DFT results

Compound, Symmetry, System, Theory, Remark, Result
VFeNi2, P4/mmm, +1% biaxial strain in the (001) plane, rev-vdW-DF2, doubtful, "near-Fermi-level density of states (DOS, window half-width ≈ 0.2 eV) 0.834 states/eV per atom; ⟨vF⟩ 1.845 10⁵ m/s; spin polarisation in the vicinity of the Fermi level -86.57 %; largest single-site spin moment (m_max) 1.489 Bohr magnetons"
Hf3Pb, Cmcm, on the lattice of Hf3Sn, HSE06 hybrid DFT, -, "near-Fermi-level density of states (DOS, window half-width ≈ 0.2 eV) 0.568 states/eV per atom"
Mn5Co, P-62m, -, r2SCAN meta-GGA, -, "near-Fermi-level density of states (DOS, window half-width ≈ 0.2 eV) 1.198 states/eV per atom"
hexagonal Pt2Si, -, +4.5% shear strain between [1-100] and [11-20], HSE06 hybrid DFT, -, "near-Fermi-level density of states (DOS, window half-width ≈ 0.2 eV) 0.156 states/eV per atom"